Simulation summary

When Li2SrBr4 in C2/m is calculated with DFT-HSE06, the calculated E_g is 5.80 eV. When Al8C3N4 in R-3m is calculated with DFT-HSE06, the magnetic moment is 0.00 μB per atom. We ran r2SCAN+D4 on YAlI2Br4 in P-1 and found that its volume is 38.0 Å³ per atom. When Ge8SbTe in Cmc2_1 is calculated with r2SCAN+D4, the magnetic moment is 0.00 μB per atom. We ran RPA, on RPBE's structures on the (10-1) surface plane of Sc2ZrMoN4 in P-1 and found that its CO adsorption energy E_ads calculated within the random-phase approximation (RPA) is -1.12 eV. We ran r2SCAN+rVV10 on La3IrSb5 in P6_3/mcm (remark: the magnetic order is undecided) and found that its largest atomic magnetic moment is 0.29 Bohr magnetons, its volume magnetization μ_0M is 0.02 T, its absolute value of the spin polarization at E_F is 4 % and its min(E_non-FM) − E_FM is 1 meV per magnetic atom. When BaCoGeO in P4/nmm is calculated with r2SCAN+rVV10, the magnetic moment is 0.00 μB per atom. We ran DFT-r2SCAN on the (11-20) surface of Hf2Sn in P63/mmc and found that its workfunction is 4.15 eV. When PbBiCuO2Se in P4/nmm is calculated with DFT-HSE06, the calculated smallest direct band-gap energy E_g,dir is 1.35 eV. We ran r2SCAN+U on Cs16Li16Co7O28(CO4) in P1 and found that its mass per unit volume is 4.48 g cm⁻³ and its energy relative to competing phases is 32 meV atom⁻¹. We ran DFT-r2SCAN on the (111) surface plane of Pt3In3Sn4 in Im-3m and found that its workfunction is 4.21 eV. When LaRh2As in Pnma is calculated with r2SCAN+rVV10, the magnetic moment is 0.00 μB per atom.